First-principles data

Crystal  System  Functional  Remark  Result
Ga₂O₃ in the amorphous state  O atom (of a hydroxyl; neighbours Ga at 1.89 Å (which has 4 O), Ga at 1.95 Å (5 O); H at 0.974 Å; 0.97 Å from the defect) at interstitial H (charge -1; as a hydroxyl; nearest metals Ga at 2.5 Å, Ga at 2.5 Å, Ga at 2.6 Å, Ga at 2.7 Å and Ga at 2.7 Å)  HSE06 on r²SCAN geometries  such values missed their lab check; a learned potential made the glass; metals trap two of the electrons, and in HSE06 such forms are almost never as stable as charge +1; includes a lasting rearrangement of the glass  NQCC C_Q for ¹⁷O 7.54 MHz; electric-field-gradient (EFG) asymmetry η 0.76
non-crystalline In–Ga–Zn oxide with [In]:[Ga]:[Zn] = 1:1:2  O atom (bonded to 4 In at 2.15 to 2.41 Å), pristine, quenched model 3  r2SCAN  such values missed their lab check; a learned potential made the glass  NQCC C_Q for ¹⁷O -1.90 MHz; electric-field-gradient (EFG) asymmetry η 0.87
InGaZnO₄ in the amorphous state  O atom (bonded to 2 In and 1 Ga; 3.35 Å from the defect) at interstitial H (charge -1; as H on metal; nearest metals Ga at 1.6 Å, Ga at 2.6 Å, In at 2.7 Å, Zn at 2.9 Å and Ga at 3.0 Å)  HSE06 on r²SCAN geometries  such values missed their lab check; a learned potential made the glass; usually not the lowest form at this charge  NQCC C_Q for ¹⁷O 6.20 MHz
non-crystalline In–Ga–Zn oxide with [In]:[Ga]:[Zn] = 3:1:2  O atom (bonded to 2 Ga and 1 Zn at 1.82 to 1.94 Å), pristine, quenched model 1  HSE06 on r²SCAN geometries  such values missed their lab check; a learned potential made the glass  NQCC C_Q for ¹⁷O 6.08 MHz
non-crystalline In–Ga–Zn oxide with [In]:[Ga]:[Zn] = 4:2:3  O atom (neighbours Ga at 1.84 Å (which has 4 O), Zn at 1.91 Å (4 O), In at 2.16 Å (5 O); 3.35 Å from the defect) at interstitial H (charge -1; as H on metal; nearest metals In at 1.8 Å, Zn at 2.3 Å, In at 2.8 Å, Zn at 3.0 Å and Zn at 3.1 Å)  r2SCAN  such values missed their lab check; a learned potential made the glass; usually not the lowest form at this charge  NQCC C_Q for ¹⁷O -3.28 MHz; electric-field-gradient (EFG) asymmetry η 0.52
non-crystalline In–Ga–Zn oxide with [In]:[Ga]:[Zn] = 1:3:2  O atom (bonded to 2 Ga and 1 Zn; 3.19 Å from the defect) at interstitial H (charge -1; as a hydroxyl; nearest metals Zn at 2.4 Å, In at 2.7 Å, Ga at 2.7 Å, Zn at 2.7 Å and In at 2.8 Å)  HSE06 on r²SCAN geometries  such values missed their lab check; a learned potential made the glass; metals trap two of the electrons, and in HSE06 such forms are almost never as stable as charge +1; includes a lasting rearrangement of the glass; the sign means little, as η is near 1  NQCC C_Q for ¹⁷O -4.01 MHz
amorphous oxide of In and Zn in the atomic ratio 1:1  O atom (bonded to 3 In and 1 Zn at 1.96 to 2.34 Å), pristine, quenched model 4  LAK on r²SCAN geometries  such values missed their lab check; a learned potential made the glass  NQCC C_Q for ¹⁷O 2.77 MHz
non-crystalline In–Ga–Zn oxide with [In]:[Ga]:[Zn] = 5:1:6  O atom (bonded to 1 In and 3 Zn at 1.92 to 2.12 Å), pristine, quenched model 4  r²SCAN with semicore states  such values missed their lab check; a learned potential made the glass  NQCC C_Q for ¹⁷O -2.36 MHz
amorphous In-Ga-Zn oxide (In:Ga:Zn = 2:1:2)  O atom (bonded to 1 In, 1 Ga and 2 Zn at 1.94 to 2.22 Å), defect-free, quenched sample 1  r2SCAN  such values missed their lab check; a learned potential made the glass  NQCC C_Q for ¹⁷O -2.09 MHz; electric-field-gradient (EFG) asymmetry η 0.80
non-crystalline In–Ga–Zn oxide with [In]:[Ga]:[Zn] = 2:2:1  O atom (bonded to 3 In and 1 Zn at 2.00 to 2.19 Å), pristine, quenched model 3  r2SCAN  such values missed their lab check; a learned potential made the glass  NQCC C_Q for ¹⁷O 1.34 MHz; electric-field-gradient (EFG) asymmetry η 0.61
amorphous oxide of In and Ga in the atomic ratio 1:2  O atom (bonded to 2 In and 1 Ga; 2.77 Å from the defect) at interstitial H (charge +1; as a hydroxyl; nearest metals Ga at 2.3 Å, In at 2.5 Å, In at 2.5 Å, Ga at 2.7 Å and Ga at 2.9 Å)  LAK on r²SCAN geometries  such values missed their lab check; a learned potential made the glass  NQCC C_Q for ¹⁷O 5.61 MHz
amorphous oxide of In and Zn in the atomic ratio 2:1  O atom (bonded to 2 In and 1 Zn at 1.90 to 2.15 Å), pristine, quenched model 2  HSE06 on r²SCAN geometries  such values missed their lab check; a learned potential made the glass  NQCC C_Q for ¹⁷O 5.05 MHz
amorphous In-Zn oxide (In:Zn = 1:2)  O atom (bonded to 4 Zn; 3.54 Å from the defect) at an O vacancy holding one H (charge +1; as H on metal; the missing O was bonded to 2 In and 2 Zn; nearest metals Zn at 1.9 Å, In at 2.1 Å, In at 2.3 Å, Zn at 2.9 Å and Zn at 3.5 Å)  LAK on r²SCAN geometries  such values missed their lab check; a learned potential made the glass; the sign means little, as η is near 1  NQCC C_Q for ¹⁷O -0.78 MHz
non-crystalline In–Ga–Zn oxide with [In]:[Ga]:[Zn] = 1:4:1  O atom (bonded to 3 In; 2.82 Å from the defect) at an O vacancy holding two H (charge +2; as one H on metal and a hydroxyl; the missing O was bonded to 3 Ga; nearest metals Ga at 1.8 Å, Ga at 2.4 Å, Ga at 2.8 Å, Ga at 2.9 Å and Ga at 3.1 Å)  r2SCAN  such values missed their lab check; a learned potential made the glass  NQCC C_Q for ¹⁷O 6.26 MHz; electric-field-gradient (EFG) asymmetry η 0.16
non-crystalline In–Ga–Zn oxide with [In]:[Ga]:[Zn] = 2:1:1  O atom (bonded to 3 In and 1 Zn; 2.87 Å from the defect) at interstitial H (charge -1; as a hydroxyl; nearest metals In at 2.6 Å, In at 2.6 Å, Ga at 2.6 Å, In at 3.0 Å and In at 3.1 Å)  HSE06 on r²SCAN geometries  such values missed their lab check; a learned potential made the glass; it may ionize in a larger cell; metals trap two of the electrons, and in HSE06 such forms are almost never as stable as charge +1; includes a lasting rearrangement of the glass  NQCC C_Q for ¹⁷O -1.18 MHz
amorphous oxide of In and Ga in the atomic ratio 1:1  O atom (bonded to 2 In and 1 Ga; 3.08 Å from the defect) at an O vacancy holding one H (charge +1; as H on metal; the missing O was bonded to 1 In and 3 Ga; nearest metals Ga at 1.8 Å, In at 2.0 Å, Ga at 2.5 Å, Ga at 2.7 Å and Ga at 3.0 Å)  HSE06 on r²SCAN geometries  such values missed their lab check; a learned potential made the glass  NQCC C_Q for ¹⁷O 6.38 MHz
amorphous oxide of Ga and Zn in the atomic ratio 1:5  O atom (bonded to 1 Ga and 3 Zn; 2.44 Å from the defect) at an O vacancy holding one H (charge -1; as H on metal; the missing O was bonded to 2 Ga and 1 Zn; nearest metals Ga at 1.7 Å, Zn at 1.8 Å, Ga at 2.5 Å, Zn at 3.1 Å and Zn at 3.3 Å)  LAK on r²SCAN geometries  such values missed their lab check; a learned potential made the glass; metals trap two of the electrons, and in HSE06 such forms are almost never as stable as charge +1; the sign means little, as η is near 1  NQCC C_Q for ¹⁷O 3.10 MHz
non-crystalline In–Ga–Zn oxide with [In]:[Ga]:[Zn] = 2:1:3  O atom (bonded to 1 In and 3 Zn at 2.00 to 2.14 Å), pristine, quenched model 2  r²SCAN with semicore states  such values missed their lab check; a learned potential made the glass; the sign means little, as η is near 1  NQCC C_Q for ¹⁷O -1.79 MHz
amorphous oxide of In and Zn in the atomic ratio 1:3  O atom (bonded to 3 In and 1 Zn; to 3 In and 2 Zn without the defect; 2.98 Å from the defect) at interstitial H (charge -1; as H on metal; nearest metals Zn at 1.7 Å, Zn at 1.7 Å, Zn at 2.9 Å, In at 2.9 Å and Zn at 3.1 Å)  LAK on r²SCAN geometries  such values missed their lab check; a learned potential made the glass; usually not the lowest form at this charge  NQCC C_Q for ¹⁷O 1.44 MHz
non-crystalline In–Ga–Zn oxide with [In]:[Ga]:[Zn] = 1:1:4  O atom (bonded to 2 In and 2 Zn; 3.37 Å from the defect) at an O vacancy holding two H (charge +2; as one H on metal and a hydroxyl; the missing O was bonded to 4 Zn; nearest metals Zn at 2.0 Å, Zn at 2.3 Å, Zn at 2.3 Å, Zn at 2.3 Å and Zn at 3.5 Å)  LAK on r²SCAN geometries  such values missed their lab check; a learned potential made the glass  NQCC C_Q for ¹⁷O -1.99 MHz
non-crystalline In–Ga–Zn oxide with [In]:[Ga]:[Zn] = 5:1:3  O atom (bonded to 2 In and 2 Zn; 3.75 Å from the defect) at an O vacancy (charge 0; the missing O was bonded to 2 In, 1 Ga and 1 Zn; nearest metals In at 1.6 Å, In at 2.0 Å, Zn at 2.5 Å, Ga at 2.8 Å and Zn at 3.6 Å)  HSE06 on r²SCAN geometries  such values missed their lab check; a learned potential made the glass  NQCC C_Q for ¹⁷O -2.41 MHz